First-principles data

rev-vdW-DF2 run on substitutional Ni on the Pd site in a freestanding pentagonal PdSe₂ monolayer (remark: such values missed their lab check) finished: transition level above valence band (0/-1) = 1.76 eV, transition level below conduction band (0/-1) = -0.37 eV, transition level relative to the vacuum level (0/-1) = -3.84 eV
PBE0-D3(BJ)/SMD//B3LYP-D4 run on H₃O⁺-mediated Si–C bond hydrolysis in Si(OH)₂F–CH₃ (low-k SiCOH cluster model) in aqueous solution, 3 further explicit waters, etchant at 1 mol/L, associative path (remark: this method missed its lab check; the change with temperature is unreliable; probably too high, as the hydronium must stay beside the bond) finished: log10 of the Eyring rate per bond in s⁻¹ (80 °C, 1 mol/L of etchant) = -16.7, log10 of the Eyring rate per bond in s⁻¹ (160 °C, 1 mol/L of etchant) = -13.2
PBEsol on HSE06 geometries run on wurtzite zinc(II) oxide (P6₃mc, No. 186), nitrogen-vacancy pair (N_O–V_O), charge +2, spin 1/2, about Cs symmetry, nucleus: Zn with 1 N at 1.94 Å and 3 O at 1.98 Å, 1.94 Å from the atom with the most spin (remark: the isotropic part lacks core polarization) finished: isotropic ⁶⁷Zn hyperfine coupling a = -16.7 MHz, axial ⁶⁷Zn hyperfine coupling b (A∥ = a + 2b) = -2.78 MHz
optB86b-vdW on r²SCAN geometries run on Ru (P63/mmc), Al migration by the vacancy mechanism, on Ru's site, paired with a vacancy of Ru (remark: not checked against measurements) finished: migration barrier (in all three dimensions) = 2.07 eV, top of the highest hop in which the guest moves (above the lowest guest-vacancy pair) = 0.82 eV, solute-vacancy binding energy (positive if they attract) = 0.25 eV
r²SCAN-D4//ωB97X-D3(BJ) run on gas-phase negative ion formation via e⁻ + AsF₂ → AsF + F⁻ (remark: not checked against measurements) finished: thermochemical threshold energy at 0 K = 1.31 eV
DFT-r2SCAN run on α-silicon nitride, silicon-site barium (Ba_Si), on the 6c site with 4 N neighbours at a mean 1.74 Å (remark: this charge state isn't settled) finished: distance from the Ba atom to its nearest neighbour, N (charge +1) = 2.52 Å, displacement of the Ba atom from the lattice site (charge +1) = 2.34 Å
ωB97M-V/SMD//B3LYP-D4 with 12 explicit outer waters run on aqueous HS⁻, singlet; ligand, in any protonation state: sulfide finished: mean total intrinsic atomic orbital charge on the outer waters = -0.31 e
RPA+rSE@PBEsol//r²SCAN+rVV10 run on aniline adsorbed on fluorinated monoclinic HfO2(001), with 7.6 bridging F per nm², coverage 0.95 per nm², intact (remark: not checked against measurements; one of several forms of this termination; the surface is metastable, as it has a lower form) finished: adsorption energy (negative if bound) = -1.63 eV
RPBE//rev-vdW-DF2 run on surface reaction SiH₃I* → SiH₂I* + H* on the Si-terminated IrSi(011) surface (axes b < a < c) (remark: the saddle has no imaginary mode on a rigid slab; it probably has a faster way to split; the saddle is mainly another motion than the bond's breaking; the reactant is unbound in this method, so this means little) finished: activation barrier from the adsorbed reactant = 0.02 eV
r²SCAN+rVV10 run on monolayer PtS2 on a polar monolayer of CuInP2S6, √3×√3 on 1×1 cells, rotated by 30°, the polar layer strained to fit, as the polar layer's dipole switches from away from PtS2 to toward it (remark: not checked against measurements) finished: change in energy = -2.36 meV/Å², change in the electrostatic potential step (vacuum above minus below) = 1.079 V, change in the conduction band offset (PtS2's edge minus the polar layer's) = -0.693 eV, change in the mean electrostatic potential at PtS2's atoms relative to the polar layer's = 0.606 V
r²SCAN+rVV10//rev-vdW-DF2 run on AlCl₄ adsorbate on γ-phase TiAl(110) with Al termination (remark: the same calculation in rev-vdW-DF2 missed its lab check; the slab's lower magnetic state isn't used) finished: formation energy (against Al(s), HCl(g) and H2(g)) = -6.35 eV
DFT-r2SCAN run on indium gallium oxide (amorphous, 1 In per 2 Ga), Ga atom (neighbours O at 1.85, 1.86 and 1.89 Å; nearest metal Ga at 2.99 Å; 1.91 Å from the defect) with the most spin in its sphere at an O vacancy (charge +1; the missing O was bonded to 3 Ga; nearest metals Ga at 1.9 Å, Ga at 2.0 Å, Ga at 2.5 Å, In at 3.2 Å and Ga at 3.3 Å) (remark: a learned potential made the glass; it may ionize in a larger cell; this form is never the stable one in HSE06) finished: net s spin on the atom (in its PAW sphere) = 0.136 electrons, net p spin on the atom (in its PAW sphere) = 0.106 electrons, net d spin on the atom (in its PAW sphere) = 0.001 electrons
ωB97M-V//ωB97X-D3(BJ) run on gaseous Zr(MeCp)(OMe)⁻, anion of: methoxo(methylcyclopentadienyl)zirconium (remark: a ground state's spin is unsure) finished: ground-state spin multiplicity = 2
ωB97M-V//ωB97X-D3(BJ) run on the gas-phase dissociation AlMe(PH3)⁺ → AlMe + PH3⁺ (remark: not checked against measurements) finished: dissociation energy at 0 K = 3.19 eV
PBE0-D3(BJ)//ωB97X-D3(BJ) run on the gas-phase ion-pair formation e⁻ + BaH2 → BaH⁺ + H⁻ + e⁻ (remark: not checked against measurements) finished: thermochemical threshold energy at 0 K = 6.53 eV
DFT (LDA) run on a (110) superlattice of rutile TiO2 and SnO2, 3 and 1 cation planes in turn, stress-free (remark: not checked against measurements; the rutile cell can't hold a distortion that may lower it) finished: energy relative to 0.75 rutile TiO2 + 0.25 rutile SnO2 = 91.6 meV per formula unit